DFT results

Within r2SCAN ΔSCF on r2SCAN+rVV10 geometries, a C atom (in a molecule with no bond to the surface; bonded to 3 H and C) of intact adsorbed acetic acid on a-SiO2 functionalized with OH at 4.1 groups/nm² (at a coverage of 0.69/nm²) (remark: not checked against measurements; one small patch, and a learned potential made the glass; the surface is metastable, as it has a lower form) is found to have a C 1s core-electron binding energy shift (ΔCEBE) relative to C bound to 3 H and C in an isolated AcOH molecule of -0.42 eV, a C 1s chemical shift in the initial-state approximation, referenced to carbon bonded to 3 H and one C in the free AcOH molecule of 0.38 eV and a core-hole screening contribution to the C 1s binding energy shift with respect to C bound to 3 H and another C in gaseous AcOH of -0.80 eV.